Computed values

Si–N bond cleavage in the silicon nitride cluster model Si(OH)3-NH2 by HF with acetic acid in aqueous solution (with 3 extra water molecules treated explicitly, 1 mol L⁻¹ preassembled etchant, via an associative pathway) was studied in B3LYP-D4/C-PCM (remark: this method missed its lab check; ωB97M-V's Si-N barriers are far below those from measured etch rates), where its Gibbs free energy increase at 25 °C between the two points that define the ωB97M-V barrier equals 12.1 kJ mol⁻¹.

Within B3LYP-D4/C-PCM, the aqueous cleavage of the Zr-O bond of ZrF3-OZr(OH)3 (a cluster model of ZrO2) by HF (3 further explicit waters, etchant at 1 mol/L, a path on which the metal first binds the new group) (remark: this method missed its lab check; another path, with a much lower barrier, may be taken instead; the metal has fewer neighbors than in many solids, so may react far more easily than its film; the metal may hold too few waters; ωB97M-V's barriers on metals are below measured ones; forms with a further bridge, which can be much lower, were left out) is found to have a Gibbs free energy increase at 25 °C between the two points that define the ωB97M-V barrier of 55.3 kJ mol⁻¹.

Within B3LYP-D4/C-PCM, H3PO4-induced splitting of NbO(OH)2-ONbO(OH)2 (Nb2O5 model cluster) at its Nb–O bond under aqueous conditions (3 additional explicit water molecules, 1 M etchant, pathway in which the metal first binds the incoming group) (remark: this method missed its lab check; rough, as its top isn't a saddle; the metal has fewer neighbors than in many solids, so may react far more easily than its film; the metal may hold too few waters; ωB97M-V's barriers on metals are below measured ones; forms with a further bridge, which can be much lower, were left out) is found to have a Gibbs free energy increase at 25 °C between the two points that define the ωB97M-V barrier of 38.4 kJ mol⁻¹.

the H3PO4-assisted hydrolysis of the Si–Si bond in the silicon cluster model SiH(SiH3)2-SiH3 in aqueous solution (explicit solvation by 3 further H2O, 1 mol dm⁻³ etchant, by an associative mechanism) was studied in B3LYP-D4/C-PCM (remark: this method missed its lab check), where its Gibbs free energy increase at 25 °C between the two points that define the ωB97M-V barrier equals 170.5 kJ mol⁻¹.

Within B3LYP-D4/C-PCM, the aqueous cleavage of the Ga-O bond of Ga(OH)2(H2O)-OZn(OH)(H2O)2 (a cluster model of an oxide of In, Ga, Zn or Sn, such as IGZO or ITO) by water (3 further explicit waters, in pure water, hydrolysis) (remark: this method missed its lab check; the metal has fewer neighbors than in many solids, so may react far more easily than its film; the metal may hold too few waters; ωB97M-V's barriers on metals are below measured ones; forms with a further bridge, which can be much lower, were left out) is found to have a Gibbs free energy increase at 25 °C between the two points that define the ωB97M-V barrier of 51.6 kJ mol⁻¹.

the aqueous Si(OH)3-CH2SiH3 + H3O⁺ acid hydrolysis reaction (Si–C cleavage, cluster model of SiC or SiCO) (1 further explicit water, etchant at 1 mol/L, dissociative path) was studied in B3LYP-D4/C-PCM (remark: this method missed its lab check; with so few waters the separated reactants lie too high, so the etchant seems too reactive), where its Gibbs free energy increase at 25 °C between the two points that define the ωB97M-V barrier equals 151.4 kJ mol⁻¹.

HBr-induced splitting of InCl2(H2O)-PH2 (InP model cluster) at its In–P bond under aqueous conditions (pathway with the new ligand coordinating to the metal first, 3 additional explicit waters, preformed etchant complex at 1 mol/L) was studied in B3LYP-D4/C-PCM (remark: this method missed its lab check; the metal has fewer neighbors than in many solids, so may react far more easily than its film; the metal may hold too few waters; ωB97M-V's barriers on metals are below measured ones), where its Gibbs free energy increase at 25 °C between the two points that define the ωB97M-V barrier equals 37.8 kJ mol⁻¹.

Within B3LYP-D4/C-PCM, the aqueous cleavage of the Si-F bond of Si(SiH3)3-F (a cluster model of silicon after a halogen's etch) by OH⁻ (3 further explicit waters, etchant at 1 mol/L, associative path) (remark: this method missed its lab check; rough, as its top isn't a saddle) is found to have a Gibbs free energy increase at 25 °C between the two points that define the ωB97M-V barrier of 27.9 kJ mol⁻¹.